Calculated properties

[PET-OMat-S (machine-learned potential)] AuCuSn2 in Pnnm, (010) surface, 10.8 Å film: surface energy = 0.58 J m-2
[PBE] rutile TiO2 in P42/mnm, (001) surface, 8.9 Å film: surface energy = 0.98 J m-2 [lab value: TiO2 (rutile, P42/mnm): mean surface energy = 2.2 J/m² (calorimetry)]
[PBE+D3(BJ)] orthorhombic WS2 in Pmn2_1, nanosheet, 1 layer: enthalpy of formation = -0.66 eV atom⁻¹
[PBEsol] tetragonal ZrSrB4C4 in P4/m, Ba substituting for Sr (Ba_Sr), 1 in 4: lattice parameter a = 5.359 angstrom, c lattice constant = 3.544 angstrom, ⟨d⟩ from the doped site to its 16 NNs = 2.784 angstrom, relative change in volume per atom = 1.829 %
[r²SCAN] orthorhombic AlCu6Ti in Pmm2: lattice parameter a = 4.276 angstrom, cell length b = 5.107 angstrom, c lattice constant = 4.524 angstrom, calculated density = 7.667 g/cm³, mean nearest-neighbour distance = 2.524 angstrom, average nearest-neighbor distance around Al (CN = 12) = 2.593 angstrom
[PBE] (100) monoclinic ordered Zr0.4Ti0.6N surface in C2/m, 4.5 Å film: mean nearest-neighbour distance = 2.001 angstrom, film thickness t from the outermost nuclear positions = 3.208 angstrom, shortest interatomic distance = 1.901 angstrom
[PW91] (101) tetragonal Ta2Si surface in I4/mcm, 9.8 Å film: work function Φ = 4.02 eV
[PW91] trigonal PdTeSe in P3m1, I substituting for Te (I_Te), 25% I: near-Fermi-level density of states (DOS, window half-width ≈ 0.4 eV) = 0.481 states/eV per atom
[WC] monoclinic Sn2CuAg5 in Pm, Au substituting for Ag (Au_Ag) (site 2 of 5), under +0.8% of biaxial strain in the (001) plane (on the ordered crystal's own axes), 20% Au: near-Fermi-level density of states (DOS, window half-width ≈ 0.4 eV) = 0.270 states/eV per atom
[PET-MAD-S 1.6 (machine-learned potential)] orthorhombic VTa2C3 in Immm: v_t (polycrystal) = 3.653 km s⁻¹, Θ_D (elastic) = 551.7 K
[LDA] half-Heusler ScPtSb in F-43m, neutral Pt vacancy, 24-atom cell, from the pure elements (remark: doubtful: it includes the strain energy of another functional's geometry): defect formation enthalpy ΔH_f = 2.54 eV
[PBEsol] (11-20) rhombohedral ordered HgS0.6Se0.4 surface in R3m, 6.4 Å film: EA = 4.58 eV